Computed values

At the r2SCAN+rVV10 with HSE06 band edges level, interstitial Se in Mg3Te2Se (space group Cc) shows a ZPL energy for hole capture by the -2 charge state of 2.25 eV, an E$_{rel}$ (h⁺ capture at q = -2) of 0.59 eV, an average phonon energy ⟨ħω⟩ for hole trapping at a defect of charge -2 of 21 meV, a lower bound on the electron–phonon coupling strength (Huang–Rhys S) for hole capture at defect charge -2 of 28.6, a classical energy barrier for hole capture by multiphonon emission at charge -2 of 1.18 eV and a luminescence band maximum for radiative capture of a hole by the defect with charge -2 of 1.67 eV.
At the r2SCAN with HSE06 band edges level, Br$_\text{Se}$ in tetragonal AgCu$_2$PSe$_4$ (space group I-42m, tetragonal) (remark: further charges may be stable) shows a no. of unpaired electrons for defect charge 0 of 1 and a no. of unpaired electrons for defect charge -1 of 0.00.